When the RhZrGe(010) surface (space group Pnma, orthorhombic) (film thickness 6.0 Å) is calculated with vdW-DF2 (remark: doubtful: the cells may differ in a second way, such as a distortion that only some of them made, so their differences needn't come from the stated change), the E_vac − EF is 4.13 eV. We ran MS0 on a (10-10) film of Y2Pt4InAl (about 8 Å thick) and found that its E_vac − EF is 3.89 eV. When the (101) surface of Nb2Cu (space group I4/mcm) (9.5 Å film) is calculated with r²SCAN+SOC, the E_vac − EF is 4.13 eV. When the (010) surface of Zr3Ru2Si4 (space group C2/m) (6.0 Å film) is calculated with hybrid DFT (HSE06), the E_vac − EF is 4.22 eV.